{"compound": "AlLa2Mg", "space_group": "No. 123", "system": "(1 1 0)-oriented surface, film thickness 8.0 Å", "method": "DFT (r2SCAN)", "remark": "doubtful: the cells may differ in a second way, such as a distortion that only some of them made, so their differences needn't come from the stated change", "electron work function [eV]": 3.23}
{"compound": "ZnS", "space_group": "P3m1", "system": "Sc substituting for Zn (site 1 of 8), 1 in 24", "method": "DFT (r2SCAN)", "remark": "doubtful: the moment doesn't fit the electron count, so bands are partly filled on this k-mesh", "cell spin magnetic moment [Bohr magnetons]": 0.875, "highest spin magnetic moment among all atomic sites [Bohr magnetons]": 0.495}
{"compound": "Ba4Li3AgHf2S10", "space_group": "P1", "method": "hybrid DFT (HSE06)", "remark": "doubtful: it includes the strain energy of another functional's geometry", "mixing enthalpy with respect to C2/m Ba2Li2HfS5 and C2/m Ba2Ag2HfS5 [meV atom⁻¹]": -0.386}
{"compound": "TiNb2Ru3", "space_group": "P-3m1", "system": "(11-20) surface, 8.8 Å film", "method": "hybrid DFT (HSE06)", "electron work function [eV]": 4.57}
{"compound": "Ag2BaSb2", "space_group": "No. 129", "method": "DFT (PBEsol)", "bulk modulus K [GPa]": 61}
{"compound": "AlInCu2S4", "space_group": "No. 121", "system": "(1 0 0)-oriented surface, film thickness 5.4 Å", "method": "DFT (r2SCAN)", "mean NN distance [Å]": 2.261, "film thickness (nucleus to nucleus) [Å]": 5.044, "shortest nearest-neighbor distance [Å]": 2.166}
{"compound": "Ga8ZnNi6", "space_group": "No. 148", "method": "hybrid DFT (HSE06)", "calculated electronic band gap [eV]": 0.00}
{"compound": "Ca2MgPd3Sb4", "space_group": "P-4m2", "method": "hybrid DFT (HSE06)", "average DOS within approximately ±0.4 eV of the Fermi level [states/eV per atom]": 0.294}